Computed values

crystal  method  result
rhombohedral Ba2BiSbO6  MACE-MPA-0 (machine-learned potential)  ΔHf -2.20 eV per atom
α-magnesium dihydride  PBEsol  total (electronic + ionic) dielectric constant 10.8